Computed values

With r2SCAN, we obtain for beryllium on the silicon sublattice at the Si-core 90° Shockley partial dislocation in cubic SiC (silicon carbide) [F-43m] (Burgers vector 1/6⟨112⟩, line along ⟨110⟩, glide plane (111), core structure: glide set, with the double-period reconstruction, one defect per 12.3 Å of line) (remark: this method missed its lab check in Si) a binding energy to the dislocation (positive = attractive) for a mid-gap Fermi level, charge state 0 at the core and -1 in the bulk of 2.82 eV and a dislocation binding energy of the defect with charge 0, positive if attractive of 3.50 eV.